ordered InSe$_{0.75}$S$_{0.25}$ in P6$_{3}$mc | HSE | theoretical smallest direct band-gap energy E$_{g}$,dir: 1.28 eV | theoretical fundamental gap including spin–orbit effects: 1.26 eV